First-principles data

Ru4PtNi (Cmmm, no. 65) / HSE06 hybrid DFT (remark: without LO-TO splitting) / top optical phonon: 279 cm-1